PbSb2O6-type CaSb2O6 (P-31m) (temperature: 300, carriers: electrons, doping: 19) was studied in DFT-r2SCAN, where its electron mobility μ_e at 300 K along the second-highest-mobility axis (AMSET) equals 76 cm2/V·s, its ratio of POP to total scattering rate for electrons in the pristine crystal at T = 300 K equals 96 %, its 1/τ_POP (electrons, pure crystal, 300 K) equals 58.2 per ps, its AMSET carrier mobility at an n-type doping level of 10¹⁹ cm⁻³ and T = 300 K equals 64 cm2/V·s, its AMSET n-type conductivity at 300 K for n = 10¹⁹ cm⁻³ equals 102 S/cm and its ZT at optimal n-type doping (T = 300 K, assumed κ_L) equals 0.09.

MgZnTe2 (I-42d) (temperature: 300, carriers: electrons, doping: 19) was studied in DFT-r2SCAN, where its electron mobility μ_e at 300 K along the second-highest-mobility axis (AMSET) equals 320 cm2/V·s, its AMSET n-type conductivity at 300 K for n = 10¹⁹ cm⁻³ equals 450 S/cm, its deformation potential Ξ of the conduction band equals 5.5 eV and its electronic relative permittivity ε_el provided to AMSET equals 6.2.

Within DFT-r2SCAN, CsScPb (#129) (temperature: 300, carriers: electrons, doping: 19) is found to have an electron mobility μ_e at 300 K along the second-highest-mobility axis (AMSET) of 5 cm2/V·s, an AMSET n-type conductivity at 300 K for n = 10¹⁹ cm⁻³ of 7.00 S/cm, a deformation potential Ξ of the conduction band of 1.5 eV, an electronic relative permittivity ε_el provided to AMSET of 10.6, a static dielectric constant used in AMSET of 15.4 and a polar phonon effective energy ħω_eff of 12 meV.

ZnCN2 (#119) (temperature: 300, carriers: electrons, doping: 19) was studied in DFT-r2SCAN, where its electron mobility μ_e at 300 K along the second-highest-mobility axis (AMSET) equals 23 cm2/V·s, its ratio of POP to total scattering rate for electrons in the pristine crystal at T = 300 K equals 93 %, its AMSET carrier mobility at an n-type doping level of 10¹⁹ cm⁻³ and T = 300 K equals 25 cm2/V·s, its AMSET n-type conductivity at 300 K for n = 10¹⁹ cm⁻³ equals 40 S/cm, its ZT at optimal n-type doping (T = 300 K, assumed κ_L) equals 0.09 and its deformation potential Ξ of the conduction band equals 3.3 eV.

Within DFT-r2SCAN, Cd2SiO4 (Fd-3m) (temperature: 300, carriers: electrons, doping: 19) is found to have an electron mobility μ_e at 300 K along the second-highest-mobility axis (AMSET) of 127 cm2/V·s, a ratio of POP to total scattering rate for electrons in the pristine crystal at T = 300 K of 98 %, a 1/τ_POP (electrons, pure crystal, 300 K) of 44.8 per ps, a deformation potential Ξ of the conduction band of 7.2 eV, an electronic relative permittivity ε_el provided to AMSET of 3.9 and a static dielectric constant used in AMSET of 10.3.

Within DFT-r2SCAN, BaAl2Te4 (I422) (temperature: 300, carriers: electrons, doping: 19) is found to have an electron mobility μ_e at 300 K along the second-highest-mobility axis (AMSET) of 61 cm2/V·s, a ratio of POP to total scattering rate for electrons in the pristine crystal at T = 300 K of 100 %, an AMSET carrier mobility at an n-type doping level of 10¹⁹ cm⁻³ and T = 300 K of 120 cm2/V·s, an AMSET n-type conductivity at 300 K for n = 10¹⁹ cm⁻³ of 193 S/cm, a ZT at optimal n-type doping (T = 300 K, assumed κ_L) of 0.17 and a deformation potential Ξ of the conduction band of 1.0 eV.